{"compound": "Ti4MoWSe2Te10", "space_group": "Cm", "method": "SevenNet-l3i5 (machine-learned potential)", "remark": "doubtful: it includes the strain energy of another functional's geometry", "energy relative to the composition-weighted average of Ti2MoSeTe5 and Ti2WSeTe5 in their Cm forms [meV atom⁻¹]": 0.104}